Computed values

[r2SCAN+SOC] Y2BC3 (Imm2) (remark: doubtful: it includes the strain energy of another functional's geometry): enthalpy of mixing ΔH_mix from the P6/mmm end members YB2 and YC2 = 273.2 meV atom⁻¹
[BEEF-vdW] YBC (P-6m2) (remark: doubtful: the cell and its end members may not have kept one structure): enthalpy of mixing ΔH_mix from the P6/mmm end members YB2 and YC2 = -95.33 meV atom⁻¹
[r2SCAN meta-GGA] Y2B3C (Imm2) (remark: doubtful: the cell and its end members may not have kept one structure): enthalpy of mixing ΔH_mix from the P6/mmm end members YB2 and YC2 = -64.99 meV atom⁻¹